With rev-vdW-DF2, we obtain for Al(CH3)2 on Al-terminated RuAl(100) with 13.0 F atoms per nm² preadsorbed (surface cell area 1.07 nm²) (remark: the surface itself rearranges) an internal Al-C bond length of the adsorbate of 1.94 Å and an internal C-H bond length of the adsorbate of 1.10 Å.
With HSE06-D3(BJ)//r2SCAN+rVV10, we obtain for the ligand transfer F* + Al(CH3)3 → CH3* + AlF(CH3)2, which hands CH3 to a top Mg atom (originally bonded to 5 F; already with 1 CH3 in place of as many F) on MgF2(110) (1.58 nm² cell) (remark: r2SCAN+rVV10 missed its lab check on barriers; no saddle was found; the barrier may be largely the molecule's release from another site; the product has a lower form) an activation barrier relative to the adsorbed state of 3.42 eV.
With HSE06 on r2SCAN geometries, we obtain for a Ga atom (bonded to 4 O; 3.17 Å from the defect) at an O vacancy holding two H (charge +2; as one H on metal and a hydroxyl; the missing O was bonded to 3 Ga; nearest metals Ga at 1.9 Å, Ga at 2.0 Å, Ga at 2.1 Å, Zn at 3.0 Å and Ga at 3.1 Å) in amorphous gallium zinc oxide with an atomic Ga:Zn ratio of 5:1 (remark: such values missed their lab check; a learned potential made the glass) a ⁷¹Ga C_Q of -8.3 MHz.
Calculations on H_i in a-In-Ge-O (In:Ge = 5:1) (model 4 (155 atoms/cell), Fermi level at E_C, reservoir ½H2) with r²SCAN (remark: a learned potential made the glass; not checked against measurements; the trap may ionise in a larger cell; includes a lasting rearrangement of the glass) yield a minimum E_form over sites (q = -1, hydroxyl next to 2 trapped electrons) of 0.09 eV.
With r²SCAN, we obtain for Cu diffusion along the Σ3 (112)[1-10] symmetric tilt grain boundary in fcc Rh (remark: this method missed its lab check) a diffusion activation energy along [1-10], including any defect formation of 2.45 eV, a diffusion activation energy along [11-1], including any defect formation of 2.52 eV, an activation energy difference relative to bulk diffusion, along the easiest direction of -0.99 eV and a lowest grain-boundary diffusion activation energy relative to bulk, including the segregation energy of -1.14 eV.
Calculations on the reaction Si-O + NH3 → Si-NH2 + H-O of one molecule with one Si-O bond in Si30B8O72 model of borosilicate glass with four B for every 15 Si (lowest value found among bonds of this type) with PBE0-D3(BJ) on r2SCAN+rVV10 geometries (remark: the same calculation in r2SCAN+rVV10 missed its lab check on reaction energies; the glass is a bond-switching model) yield a ΔE_r with respect to the isolated gas molecule and the empty glass host (exothermic if < 0) of -0.35 eV.
With GGA-PBEsol, we obtain for Mg diffusion along the coincidence interface of Cu(111) with N-terminated wurtzite AlN(000-1) (13:9 surface unit cells, twist angle 13.9°, in-plane strain in AlN of -2.2% and -2.2%) (remark: the same calculation in r2SCAN missed its lab check; an idealized interface; the cell's two interfaces act on each other across the thin layer) a segregation energy relative to the most stable site in bulk Cu (negative = favourable) of -2.01 eV.
Calculations on the reaction HCOOH* → HCO* + OH* on Ru(0001) precovered with 1.3 dmbd per nm² (1.59 nm² cell, dmbd: 2,3-dimethylbutadiene) with harmonic transition-state theory on rev-vdW-DF2 (remark: this method missed its lab check on clean surfaces' barriers) yield a log10(k_f/s⁻¹) at 200 °C of 10.5, a log10(k_f/s⁻¹) at 300 °C of 10.8 and a log10(k_f/s⁻¹) at 400 °C of 11.0.
With collision-limit rate theory on r2SCAN-D4//ωB97X-D3(BJ), we obtain for the gas-phase ligand exchange Sc(Me-amd)Cp2 + AlCl3 → Sc(Me-amd)CpCl + AlCpCl2 (Me-amd: N,N'-dimethylacetamidinate) (remark: not checked against measurements; no saddle was found, and the real rate may be far lower; the pair may be trapped as a complex) a log10 of an upper limit on the rate constant (cm³ molecule⁻¹ s⁻¹) at 100 °C in the high-pressure limit of -10.9, a log10 of an upper limit on the rate constant (cm³ molecule⁻¹ s⁻¹) at 200 °C in the high-pressure limit of -10.3, a log10 of an upper limit on the rate constant (cm³ molecule⁻¹ s⁻¹) at 300 °C in the high-pressure limit of -10.0 and a log10 of an upper limit on the rate constant (cm³ molecule⁻¹ s⁻¹) at 400 °C in the high-pressure limit of -9.8.
Calculations on the point defect Os_Si in hexagonal titanium carbosilicide (Ti3SiC2) (space group No. 194) with r²SCAN yield a Bader charge on Os of -1.58 e, a local magnetic moment on Os of 0 μB, a relaxation volume of 6.6 Å^3, a d_min(Os-Si) of 2.70 Å and a d_min(Os-Ti) of 2.76 Å.
Calculations on the vapor-phase oxidative addition (OA) step MoBr4 + CH3OH → MoH(CH3O)Br4 with PBE0-D3(BJ) on a saddle from the learned potential OrbMol-v2 (remark: not checked against measurements; DFT didn't confirm this saddle) yield a triplet-path TS energy relative to the isolated reactants (electronic, no ZPE) of 218.5 kJ mol⁻¹.
With r2SCAN molecular dynamics, we obtain for one impact of a neutral 15 eV Ar atom on adsorbate-free buckled-dimer Ge(100)-p(2×2) surface (normal incidence aimed 1.00 Å from one Ge and 1.57 Å from another, these lying 1.6 Å and 3.0 Å below the top respectively, slab at 0 K, host's highest atom as depth zero with negative values above it) (remark: one trajectory, not a mean) a potential energy change at 44 fs of 6.80 eV, a potential energy change at 56.1 fs of 4.17 eV, a potential energy change at 79.5 fs of 5.55 eV, a potential energy change at 135.7 fs of 8.00 eV, a potential energy change at 180.7 fs of 8.72 eV and a potential energy change at 210.6 fs of 8.32 eV.
Calculations on the etch step CF3I(g) → CF3 (on 1 Al and 1 O) + I (on 2 Al) (CF3I breaking its C-I bond) on adsorbate-free α-Al2O3(1-102) (1.22 nm² surface cell) with rev-vdW-DF2//r2SCAN+rVV10 (remark: not checked against measurements) yield a binding energy of the reactant to the surface (negative if bound) of -0.63 eV and a ΔE_rxn from isolated reactants to product of -1.75 eV.
With r2SCAN on HSE06 geometries, we obtain for Be_Ga-V_Ga in wurtzite gallium mononitride (space group No. 186) (charge -1, spin 3/2, about C1 symmetry, nucleus: Ga with 4 N at 1.93 to 1.97 Å, 1.93 Å from the atom with the most spin) (remark: the isotropic part lacks core polarization; in a test radical the isotropic part was over 25% off the all-electron value) an A_iso(⁶⁹Ga) of -40.0 MHz and a Ga-69 dipolar hyperfine constant A_dip (A∥ = A_iso + 2A_dip) of 1.31 MHz.
With optB88-vdW//rev-vdW-DF2, we obtain for CH3O on the (111) surface of iridium precovered with 7.8 CO species per nm² (surface cell area 1.03 nm²) (remark: the same calculation in rev-vdW-DF2 missed its lab check on clean surfaces; the layer rearranges into a higher form than its reference, and a lower one may exist) a formation energy referenced to gas-phase CH4, H2O and H2 of 1.24 eV and an E_ads − E_ads(clean surface), positive if weaker of 0.17 eV.
With rev-vdW-DF2//r2SCAN+rVV10, we obtain for the etch step (*Si)GeH2Cl + H2O(g) → *SiH + GeH2Cl(OH)(g) (H2O breaking the last Ge-Si back bond) on slab of Si(111) whose top-layer atoms are each capped with one H (1.15 nm² surface cell) (remark: r2SCAN+rVV10 missed its lab check on barriers; a lower path may exist) an activation barrier relative to the adsorbed reactants of 1.74 eV, a relative TS energy (separated reactants = 0) of 1.50 eV and an activation energy of the reverse reaction starting from the adsorbed products of 1.38 eV.
With DD-PBE0 on HSE06 geometries, we obtain for Si_Hf-Sn_Hf in monoclinic hafnium(IV) oxide (space group No. 14) (charge +1, spin 1/2, about C1 symmetry, nucleus: O with 1 Si at 1.67 Å and 2 Hf at 2.21 to 2.76 Å, 2.14 Å from the atom with the most spin) an isotropic hyperfine parameter a for ¹⁷O of -62.0 MHz, an electron–nuclear dipolar coupling constant T for ¹⁷O (A∥ = A_iso + 2T) of -56.1 MHz, a ¹⁷O C_Q of 5.73 MHz and a Voronoi spin population of the atom of 0.335 electrons.
With DD-r2SCAN, we obtain for C_O-F_O in α-quartz silicon(IV) oxide (space group No. 154) (net magnetization 1 μB (q = +2), 0 μB (q = +1), metastable geometry for q = +1) (remark: one charge is never the lowest (negative U); a lower electronic state was found; the pair isn't bound at some charges) a mass-weighted displacement ΔQ between charge states +2 and +1 of 9.14 amu^½ Å and a maximum displacement of any atom between the q = +2 and q = +1 geometries of 1.09 Å.
With LAK on r2SCAN geometries, we obtain for a Zn atom (bonded to 4 O; 3.42 Å from the defect) at an O vacancy (charge +2; the missing O was bonded to 4 Zn; nearest metals Zn at 2.0 Å, Zn at 2.4 Å, Zn at 2.8 Å, Zn at 2.8 Å and Zn at 3.1 Å) in amorphous indium zinc oxide with an atomic In:Zn ratio of 1:2 (remark: such values missed their lab check; a learned potential made the glass; includes a lasting rearrangement of the glass) a C_Q(⁶⁷Zn) of 17.7 MHz.
Calculations on a Zn atom (bonded to 4 O at 1.92 to 2.07 Å) in amorphous 2:1:2 indium-gallium-zinc oxide (quenched structure 6, no defects) with HSE06 on r2SCAN geometries (remark: such values missed their lab check; a learned potential made the glass) yield a C_Q(⁶⁷Zn) of -17.2 MHz.
Calculations on an O atom (bonded to 1 Ga and 3 Zn; to 1 Ga and 2 Zn without the defect; 2.84 Å from the defect) at interstitial H (charge -1; as H on metal; nearest metals Zn at 1.6 Å, Ga at 2.1 Å, Ga at 2.4 Å, Zn at 3.0 Å and Zn at 3.1 Å) in amorphous gallium zinc oxide with an atomic Ga:Zn ratio of 1:1 with HSE06 on r2SCAN geometries (remark: such values missed their lab check; a learned potential made the glass; usually not the lowest form at this charge) yield a C_Q(¹⁷O) of -2.79 MHz.
Calculations on SiCl2 on clean monoclinic ZrO2(-111) (associative (non-dissociative) adsorption at 0.75 nm⁻²) with rev-vdW-DF2//r2SCAN+rVV10 (remark: not checked against measurements) yield an adsorption energy E_ads (negative = exothermic) of -2.69 eV.
With RPBE//r2SCAN+rVV10, we obtain for the removal of one surface atom as MoBr4(g) on Mo(211) surface carrying 12.4 adsorbed bromine atoms per nm², with no termination before adsorption (0.97 nm² surface cell) (remark: not checked against measurements; a rebuilt layer, which a real surface needn't reach; an upper bound; r2SCAN+rVV10's magnetism here may be an artefact) a removal energy at the easiest site found, with any ligands taken from the surface of -2.15 eV.
With r²SCAN, we obtain for S trapped at a vacancy of Ti in tetragonal titanium trialuminide (TiAl3) (space group No. 139) (S coordination: 3 Ti + 9 Al, one Al atom shifted from Al site to Ti site) a d_min(S-Ti) of 2.38 Å, a d_min(S-Al) of 2.87 Å and a d(S–V_Al) with the vacancy at the nearest ideal Al site of 0.21 Å.
Calculations on the point defect Au_i in wurtzite indium mononitride (space group No. 186) (μ_Au = -0.94 eV referenced to elemental Au) with r2SCAN with HSE06 band edges + a hydrogenic model with r2SCAN's band mass (remark: an unsure finite-size correction; a lower state may be missing; not checked against measurements) yield a charge-state 0 formation energy (E_F at the VB maximum) of 4.17 eV.
Calculations on an In atom (bonded to 6 O at 2.06 to 2.23 Å) in amorphous indium gallium oxide with an atomic In:Ga ratio of 2:1 (quenched structure 3, no defects) with r²SCAN (remark: such values missed their lab check, which had only other elements; a learned potential made the glass) yield a ¹¹⁵In C_Q of -168 MHz and an EFG asymmetry parameter η of 0.61.
With r²SCAN, we obtain for C_Si-Sc_Si in 4H-carborundum (4H polytype, charge -1, C1 symmetry, local vibrational mode: the 3rd highest of 5, in a phonon gap) (remark: its lab check passed, but had no case like this) a harmonic isotopic shift Δν relative to ¹²C on ¹³C labeling of the defect's C atom of -3.6 cm^-1.
With r²SCAN, we obtain for a Ge dangling bond (backed by two Si and one Ge) near the interface of SiO2 on relaxed Si0.5Ge0.5(001) (0.9 Å into the Si0.5Ge0.5 from interface 1, total charge 0, reaction: Ge• + HCl → Ge-Cl + H) (remark: one path at one site in one model; the released atom ends up bonded, not free; an end point may not be fully relaxed; the path dips below its start; not checked against measurements) a ΔE_IS vs. DB⁰ + HCl(g) of 0.81 eV.
Calculations on the elementary step RhCl(CO)2(ads) → RhCl(CO)(ads) + CO(ads) on MnP-structured RhSi(011) (cell axes b < a < c) terminated by Si, at Si precoverage of 12.6 nm⁻² (surface cell area 1.58 nm²) with r2SCAN+rVV10//rev-vdW-DF2 (remark: the same calculation in rev-vdW-DF2 missed its lab check on clean surfaces' barriers; the search may have missed a lower arrangement of the layer; only an estimate, as no saddle converged) yield a transition-state energy relative to the gas-phase reactant of -2.25 eV and a change in transition-state energy from the clean surface, with both energies relative to the gas of 1.03 eV.
With r2SCAN+rVV10, we obtain for a 5-atom zinc cluster on oxygen-covered W(110) (1/2 monolayer, three-fold hollows, 2×1) (lowest-lying isomer found, unreacted with the support) (remark: this method missed its lab check; a larger cell may hold a lower, longer shape; the flat form isn't level) an E_b/n relative to isolated adatoms (positive = attractive) of 0.24 eV, an E_detach (one atom to an isolated adatom) of 0.48 eV, an energy per atom relative to the bulk metal of 0.32 eV, an average binding energy per atom of the supported cluster, free-atom reference (positive = bound) of 1.37 eV and a fragmentation energy into adsorbed clusters of 3 and 2 atoms of 0.03 eV.
With HSE06-D3//r2SCAN+rVV10, we obtain for Si2Cl6 adsorbed on bare wurtzite-phase ZnO(10-10) (associative (non-dissociative) adsorption at 0.75 nm⁻²) (remark: not checked against measurements; at best metastable, as a reacted form is lower in r2SCAN+rVV10) an adsorption energy E_ads (negative = exothermic) of -2.50 eV.
With GGA-PBEsol, we obtain for the Al_n cluster (n = 5) adsorbed on a 1T-phase HfS2 monolayer (without surface reaction) (remark: the same calculation in r2SCAN+rVV10 missed its lab check) an energy of the heaped or upright form relative to the flat-lying form of -0.13 eV.